Simulation summary

At the HSE level, N occupying one O site near the interface between (001)-oriented bixbyite In2O3 and an amorphous Al2O3 overlayer (2.5 Å into the bixbyite In2O3 from interface 1) (remark: one site in one model; a metastable level; includes a wider rearrangement of the stack; an unsure charge correction; this method missed its lab check) shows a transition level above valence band of bixbyite In2O3 (+4/+3) of 2.18 eV.
According to RPBE//r²SCAN+rVV10, the reaction O-H* + BF3 → O-BF2* + HF (first ligand exchange) on hydroxylated α-Al2O3(0001), with 15.3 bridging OH per nm² (1.37 nm² cell) (remark: not checked against measurements) has an adsorption energy before reaction (negative if bound) of -0.58 eV, a reaction energy (from the separated reactants to the separated products) of 0.22 eV, a reaction energy (from the separated reactants to the adsorbed products, before desorption) of -0.05 eV and a desorption energy of the gaseous product of 0.27 eV.
According to PBEsol on r²SCAN geometries, beryllium impurity atoms dissolved in cubic gold in Fm-3m (remark: the same calculation in r2SCAN missed its lab check on differences between solutes) has an equilibrium activation energy of diffusion by vacancies, from its most stable site of 0.76 eV.
According to harmonic transition-state theory on optB88-vdW//rev-vdW-DF2, the reaction SiF4* → SiF3* + F* on Si-terminated tetragonal WSi2(112) precovered with 14.5 Si per nm² (1.24 nm² cell) (remark: the same calculation in rev-vdW-DF2 missed its lab check on clean surfaces' barriers; an adsorbed state may be short-lived; the barrier may be far too high, as the path may not begin at the reactant's lowest pose; the search may have missed a lower arrangement of the layer; DFT didn't follow the whole path) has a log10 of the forward rate constant in s⁻¹ (200 °C) of 4.6, a log10 of the forward rate constant in s⁻¹ (300 °C) of 5.8 and a log10 of the forward rate constant in s⁻¹ (400 °C) of 6.7.